formula, space group, case, experiment, method, remark, VBM depth below vacuum [eV]
CuInPI, R3m, "(11-20) surface, 10.3 Å film", -, HSE06+D4, -, 5.5
K4BePAs, "R3m, #160", "(11-20) surface, t_film = 11.3 Å", -, DFT-LDA, -, 2.4
wurtzite ZnS, -, "(11-20) surface, t_film = 3.8 Å", ZnS (phase not stated): ionisation energy = 7.5 eV, PBE+D4, -, 6.3
CuPt-ordered InAlP2, R3m, "(11-20) surface, 10.1 Å film", -, DFT (PBEsol), -, 5.5
BN, -, "Ge_B center in a sheet, 1/16 substitution", -, r2SCAN meta-GGA, doubtful, 5.4
Na2S, "Pnma, #62", "(001) surface, t_film = 8.3 Å", -, DFT (PBEsol), -, 3.8
ordered CdS0.25Se0.25Te0.5, "R3m, #160", "(11-20) surface, t_film = 11.0 Å", -, DFT (PBEsol), -, 5.4
fluorite-type SrCl2, -, "(111) surface, t_film = 8.0 Å", -, DFT (PBE), -, 7.3
wurtzite GaP, -, "(10-10) surface, t_film = 9.9 Å", GaP (F-43m): ionisation energy = 6.01 eV, DFT-LDA, -, 5.4
In2AlP2Sb, Imm2, "(100) surface, 10.5 Å film", -, r2SCAN meta-GGA, -, 5.1
Bi3SbTe6, -, "Sb_Bi (q = 0) center (site 1 of 3) in a sheet, calculated in a cell of 20 atoms", -, PBEsol+D3, -, 5.3
Sc2SnO5, Cmcm, "(001) surface, 10.4 Å film", -, DFT-LDA, -, 5.7
GaN, -, "(10-10) film, about 11 Å thick", -, DFT (PBEsol), -, 5.8
AlAs, -, "(110) surface, t_film = 10.1 Å", AlAs (F-43m): ionisation energy = 6 eV, PBE+D4, -, 5.4
LiAsSe2, C2/m, "(110) surface, 10.8 Å film", -, DFT (PBE), -, 5.1
W2S3Se, P2/m, "sheet, 2 layers", -, HSE06 hybrid DFT, -, 5.9